According to MACE-MPA-0 (machine-learned potential), PdRh$_{4}$Si$_{2}$ (R$\bar{3}$m, #166) has a volume per atom of 14.4 Å3/atom.